First-principles data

Compound, Space group, System, Theory, Remark, Result, experiment
diamond-cubic Ge, Fd-3m, -, r2SCAN, -, shear modulus (VRH average) 54.80 GPa; Young's modulus (Voigt–Reuss–Hill average) 131.3 GPa; C11 126.9 GPa; C12 45.18 GPa; C44 66.73 GPa, "shear modulus = 54.8 GPa, Young's modulus = 131.6 GPa (isotropic aggregate from single-crystal data), C11 = 129.2 GPa (single crystal, 273 K, high purity), C12 = 49.4 GPa (298 K), C44 = 67.1 GPa (diamond structure)"
Li3Cu3PAs, P3m1, "+2% strain along the [1-100] axis, no transverse cell relaxation", RPBE, -, average DOS within approximately ±0.2 eV of the Fermi level 0.054 states/eV per atom, -
Bi5SbSe2Te7, P3m1, "biaxially strained by +1% in the (0001) plane, cell otherwise fixed", rVV10, doubtful: the gap is so narrow that the bands may be crossed or inverted, "calculated direct gap Eg,dir 0.064 eV", -
PdNiGeSi, Pm, -, PET-OMat-S (machine-learned potential), -, lowest zone-centre optic mode frequency (negative when imaginary) 104.0 1/cm, -
BaSrCrBiO6, F-43m, -, PBE, -, net spin moment 0.10 Bohr magnetons per atom, -
MgSe, R3m, -, LDA, -, volume 25.3 Å^3/atom, -
TiWO5, Pmn21, -, CHGNet 0.3.0 (machine-learned potential), -, shear modulus (VRH average) 42.90 GPa; Young's modulus (Voigt–Reuss–Hill average) 117.2 GPa; ν_VRH 0.366; vL (polycrystal) 6.100 km s⁻¹; aggregate shear-wave velocity VS 2.804 km s⁻¹; θD from elastic constants 394.5 K, -
CuAu-ordered GaP0.5As0.5, -, -, GFN1-xTB (tight binding), -, volume 23.2 Å^3/atom, -